Calculated properties

1. AbA BcB CaC van der Waals homostructure of 3 WS2 layers, sites lettered from the bottom, anions in capitals, doped by two symmetric gates, carriers at 300 K, atoms held fixed: DFT (LDA) (remark: not checked against measurements) p_1/p_tot (layers numbered from the bottom) at hole doping p_tot = 0.3×10¹³ cm⁻² 0.15, p_2/p_tot (layers numbered from the bottom) at hole doping p_tot = 0.3×10¹³ cm⁻² 0.57, p_3/p_tot (layers numbered from the bottom) at hole doping p_tot = 0.3×10¹³ cm⁻² 0.28, carrier density in layer 1 from the bottom normalized to the total of 0.3×10¹³ electrons/cm² 0.42, carrier density in layer 2 from the bottom normalized to the total of 0.3×10¹³ electrons/cm² 0.43, carrier density in layer 3 from the bottom normalized to the total of 0.3×10¹³ electrons/cm² 0.15
2. AbA BcB CaC van der Waals homostructure of 3 MoS2 layers, sites lettered from the bottom, anions in capitals, doped by two symmetric gates, carriers at 300 K, atoms held fixed: DFT (LDA) (remark: not checked against measurements) p_1/p_tot (layers numbered from the bottom) at hole doping p_tot = 0.3×10¹³ cm⁻² 0.14, p_2/p_tot (layers numbered from the bottom) at hole doping p_tot = 0.3×10¹³ cm⁻² 0.57, p_3/p_tot (layers numbered from the bottom) at hole doping p_tot = 0.3×10¹³ cm⁻² 0.29, carrier density in layer 1 from the bottom normalized to the total of 0.3×10¹³ electrons/cm² 0.43, carrier density in layer 2 from the bottom normalized to the total of 0.3×10¹³ electrons/cm² 0.43, carrier density in layer 3 from the bottom normalized to the total of 0.3×10¹³ electrons/cm² 0.15
3. 3-monolayer-thick InSe film stacked AbbA/BccB/CaaC from bottom to top, sites lettered from the bottom, anions in capitals, doped by two symmetric gates, carriers at 300 K, atoms held fixed: rev-vdW-DF2 (remark: not checked against measurements) p_1/p_tot (layers numbered from the bottom) at hole doping p_tot = 0.3×10¹³ cm⁻² 0.26, p_2/p_tot (layers numbered from the bottom) at hole doping p_tot = 0.3×10¹³ cm⁻² 0.47, p_3/p_tot (layers numbered from the bottom) at hole doping p_tot = 0.3×10¹³ cm⁻² 0.27, carrier density in layer 1 from the bottom normalized to the total of 0.3×10¹³ electrons/cm² 0.30, carrier density in layer 2 from the bottom normalized to the total of 0.3×10¹³ electrons/cm² 0.36, carrier density in layer 3 from the bottom normalized to the total of 0.3×10¹³ electrons/cm² 0.34